GGA-PBEsol gives a neutral As vacancy defect (v_{As}) (site 2 of 4) in CoPdAs6 (#12) (supercell of 32 atoms) a density of electronic states g(E) within roughly 0.4 eV on either side of the Fermi level of 0.334 states/eV per atom.
vdW-DF2 gives substitutional Zn on the Cu site (Zn_{Cu}) in BaNiCu2 (#166) (1/16 substitution) a density of electronic states g(E) within roughly 0.4 eV on either side of the Fermi level of 0.642 states/eV per atom.